Formula, Space group, System, Theory, Remark, "ΔE_seg (site adjacent to the fault plane, nearest position, negative = segregation favored) [eV]", "Minimum segregation energy among sites near the fault, negative if attractive [eV]"
MoSi2, "I4/mmm, tetragonal", "As substituting for Si at the (110) stacking fault, R = 1/4[1-11]", r²SCAN, not checked against measurements, 0.256, 0.046